At the DFT-r2SCAN level, Pd5PtCu6 (Cmmm) shows a real dielectric function ε1(633 nm) of -8.5 and an optical dielectric constant (imaginary part, 633 nm) of 20.
At the DFT-r2SCAN level, La8Y2Mg (C2/m) shows a real dielectric function ε1(633 nm) of -11 and an optical dielectric constant (imaginary part, 633 nm) of 21.
At the DFT-r2SCAN level, YMg2Ni2 (I4/mmm) shows a real dielectric function ε1(633 nm) of -8.6 and an optical dielectric constant (imaginary part, 633 nm) of 18.
At the r²SCAN+rVV10 level, TiSnS3 (P2_1/m) shows a real dielectric function ε1(633 nm) of 3.9 and an optical dielectric constant (imaginary part, 633 nm) of 8.7.
At the DFT-r2SCAN level, ScZr2Sb2 (P4/mbm) shows a real dielectric function ε1(633 nm) of 2.7 and an optical dielectric constant (imaginary part, 633 nm) of 20.
According to DFT-r2SCAN, Sr2Pd6ZnAs (C2/m) has a real dielectric function ε1(633 nm) of 3.1 and an optical dielectric constant (imaginary part, 633 nm) of 19.
According to DFT-r2SCAN, Pd8Ge (I4/mmm) has a real dielectric function ε1(633 nm) of -12 and an optical dielectric constant (imaginary part, 633 nm) of 20.
At the DFT-r2SCAN level, BaAg9In2 (R-3m) shows a real dielectric function ε1(633 nm) of -16 and an optical dielectric constant (imaginary part, 633 nm) of 10.
At the DFT-r2SCAN level, MgCu5In2 (P4/mmm) shows a real dielectric function ε1(633 nm) of 2.0 and an optical dielectric constant (imaginary part, 633 nm) of 11.
According to DFT-r2SCAN, Sr2LaAg6 (P6/mmm) has a real dielectric function ε1(633 nm) of -9.1 and an optical dielectric constant (imaginary part, 633 nm) of 13.
At the DFT-r2SCAN level, La3Pt8Sb (R3m) shows a real dielectric function ε1(633 nm) of 6.4 and an optical dielectric constant (imaginary part, 633 nm) of 23.
At the DFT-r2SCAN level, Y5AgAu4 (P4/mmm) shows a real dielectric function ε1(633 nm) of -3.6 and an optical dielectric constant (imaginary part, 633 nm) of 5.3.
According to DFT-r2SCAN, Sc3HfPt2 (Pmc2_1) has a real dielectric function ε1(633 nm) of 3.5 and an optical dielectric constant (imaginary part, 633 nm) of 19.
At the DFT-r2SCAN level, Ba2TaOS3 (Immm) shows a real dielectric function ε1(633 nm) of 5.5 and an optical dielectric constant (imaginary part, 633 nm) of 0.31.
According to r²SCAN+rVV10, Y6GeAs2Te3 (C2/m) has a real dielectric function ε1(633 nm) of 7.2 and an optical dielectric constant (imaginary part, 633 nm) of 7.0.
According to r²SCAN+rVV10, NaCl-type GdBi has a real dielectric function ε1(633 nm) of 8.8 and an optical dielectric constant (imaginary part, 633 nm) of 14.
According to DFT-r2SCAN, LaSc3 (P-6m2) has a real dielectric function ε1(633 nm) of -9.7 and an optical dielectric constant (imaginary part, 633 nm) of 22.
At the DFT-r2SCAN level, Mg4Cu2Ga5 (P2/m) shows a real dielectric function ε1(633 nm) of -24 and an optical dielectric constant (imaginary part, 633 nm) of 24.
According to DFT-r2SCAN, Ra2YbB6O12 (R-3) has a real dielectric function ε1(633 nm) of 2.7 and an optical dielectric constant (imaginary part, 633 nm) of 0.50.
According to r²SCAN+rVV10, SrCoGa (P4/nmm) has a real dielectric function ε1(633 nm) of -3.1 and an optical dielectric constant (imaginary part, 633 nm) of 15.
According to DFT-r2SCAN, Ni2Bi3 (R-3c) has a real dielectric function ε1(633 nm) of -8.1 and an optical dielectric constant (imaginary part, 633 nm) of 23.
According to DFT-r2SCAN, NiBiAs (P2_1/c) has a real dielectric function ε1(633 nm) of 1.3 and an optical dielectric constant (imaginary part, 633 nm) of 33.
According to DFT-r2SCAN, Mg3Zn8Ga (R3m) has a real dielectric function ε1(633 nm) of -36 and an optical dielectric constant (imaginary part, 633 nm) of 30.
At the DFT-r2SCAN level, Zr2Ni9Sn (P4/mmm) shows a real dielectric function ε1(633 nm) of -6.6 and an optical dielectric constant (imaginary part, 633 nm) of 35.
At the DFT-r2SCAN level, LaMgPdAg (R3m) shows a real dielectric function ε1(633 nm) of -5.8 and an optical dielectric constant (imaginary part, 633 nm) of 10.
At the DFT-r2SCAN level, ScNi5B2 (Immm) shows a real dielectric function ε1(633 nm) of -9.5 and an optical dielectric constant (imaginary part, 633 nm) of 23.
At the DFT-r2SCAN level, Mg3RhIr2In3 (P-62m) shows a real dielectric function ε1(633 nm) of -1.6 and an optical dielectric constant (imaginary part, 633 nm) of 15.
According to DFT-r2SCAN, Ni5RuPt4 (P4/mmm) has a real dielectric function ε1(633 nm) of -22 and an optical dielectric constant (imaginary part, 633 nm) of 26.
According to DFT-r2SCAN, Ca3MgPd4 (P4/mmm) has a real dielectric function ε1(633 nm) of -11 and an optical dielectric constant (imaginary part, 633 nm) of 8.5.
At the DFT-r2SCAN level, Sc3RhAg2 (Cmmm) shows a real dielectric function ε1(633 nm) of -3.3 and an optical dielectric constant (imaginary part, 633 nm) of 7.1.
At the DFT-r2SCAN level, Ca2Ir2Zn3 (C2/m) shows a real dielectric function ε1(633 nm) of -6.8 and an optical dielectric constant (imaginary part, 633 nm) of 13.
At the DFT-r2SCAN level, Cs7Au5H2 (Immm) shows a real dielectric function ε1(633 nm) of 2.1 and an optical dielectric constant (imaginary part, 633 nm) of 1.3.